Calculated properties

## Tl3TbEr2Se6 (space group C2/m)
r²SCAN+rVV10 results
normalized first moment of the occupied Se 4p projected density of states about the VBM: -2.76 eV